Computed values

CoNiAl2 [No. 123], at 8 GPa by r²SCAN => density of states within about 0.2 eV of the Fermi level 0.497 states/eV per atom, mean Fermi velocity 4.117 10⁵ m/s
Cd2InSbO2 [I4/mmm], at 7.5 GPa by WC => density of states within about 0.2 eV of the Fermi level 0.110 states/eV per atom
SnAg2In [No. 225], at 12 GPa by DFT-LDA => density of states within about 0.2 eV of the Fermi level 0.414 states/eV per atom, mean Fermi velocity 11.40 10⁵ m/s
VCrH [No. 8] by GGA-PBE => density of states within about 0.2 eV of the Fermi level 0.609 states/eV per atom, mean Fermi velocity 2.816 10⁵ m/s
NbAl [No. 65] by revTPSS => density of states within about 0.2 eV of the Fermi level 0.444 states/eV per atom
WMoP2Br2 [P-6m2], at 1 GPa by vdW-DF-cx => density of states within about 0.2 eV of the Fermi level 0.920 states/eV per atom
GeBiInSe4 [I-4m2] by optB88-vdW (remark: doubtful) => density of states within about 0.2 eV of the Fermi level 0.155 states/eV per atom
FeMnSSe [No. 160], on the lattice of MgMnSSe by GGA-PBEsol => density of states within about 0.2 eV of the Fermi level 1.065 states/eV per atom, mean Fermi velocity 2.414 10⁵ m/s, spin polarisation near the Fermi level -50.29 %, largest spin moment on one atom 4.114 μB
ZrN [No. 194] by AM05 => density of states within about 0.2 eV of the Fermi level 0.260 states/eV per atom
Cu3S2Se [No. 156], at 3 GPa by rSCAN => density of states within about 0.2 eV of the Fermi level 0.758 states/eV per atom
Cu4In3Sn [Pmm2], +2.4% uniaxial strain along [001] by GGA-PBE => density of states within about 0.2 eV of the Fermi level 0.319 states/eV per atom, uniaxial stress, positive in tension 2.459 GPa
Cu2FCl [No. 123], at 4 GPa by GGA-PBEsol (remark: doubtful) => density of states within about 0.2 eV of the Fermi level 0.044 states/eV per atom
K2OsCl4Br2 [No. 44], at 0.5 GPa by GGA-PBEsol => density of states within about 0.2 eV of the Fermi level 0.520 states/eV per atom, spin polarisation near the Fermi level -97.03 %, largest spin moment on one atom 1.402 μB
Zr2VWTe8, sheet by DFT-LDA (remark: not the ground state) => density of states within about 0.2 eV of the Fermi level 0.673 states/eV per atom, spin polarisation near the Fermi level 25.36 %
LiMg2Pt [No. 225], +2% biaxial strain in the (111) plane by DFT-LDA => density of states within about 0.2 eV of the Fermi level 0.357 states/eV per atom, mean Fermi velocity 8.298 10⁵ m/s, energy relative to the unstrained cell 6.713 meV/atom, mean in-plane stress, positive in tension 3.500 GPa
TiHfCN [No. 160], +1.5% uniaxial strain along [0001] by GGA-PBEsol => density of states within about 0.2 eV of the Fermi level 0.302 states/eV per atom, mean Fermi velocity 6.648 10⁵ m/s, energy relative to the unstrained cell 3.291 meV/atom, uniaxial stress, positive in tension 6.466 GPa
Ti2RuAl [P4/mmm] by BLYP => density of states within about 0.2 eV of the Fermi level 0.921 states/eV per atom, mean Fermi velocity 2.640 10⁵ m/s
BaVSe3 [No. 194], no spin by DFT-LDA => density of states within about 0.2 eV of the Fermi level 0.952 states/eV per atom
Heusler TiRu2Al [Fm-3m] by BLYP => density of states within about 0.2 eV of the Fermi level 0.914 states/eV per atom, mean Fermi velocity 3.265 10⁵ m/s
WTiO4 [No. 65], +2% uniaxial strain along [001] by LAK => density of states within about 0.2 eV of the Fermi level 0.623 states/eV per atom
Cd3MnAs2I2 [P3m1], +2% uniaxial strain along [1-100], other dimensions held by GGA-PBEsol (remark: doubtful) => density of states within about 0.2 eV of the Fermi level 0.104 states/eV per atom, spin polarisation near the Fermi level -40.82 %
NbWS4 [No. 187] by DFT-LDA => density of states within about 0.2 eV of the Fermi level 0.425 states/eV per atom
Ni2SSe [P4mm] by DFT-LDA => density of states within about 0.2 eV of the Fermi level 1.137 states/eV per atom, mean Fermi velocity 3.198 10⁵ m/s
ZrCo3B2 [No. 191] by LAK => density of states within about 0.2 eV of the Fermi level 0.406 states/eV per atom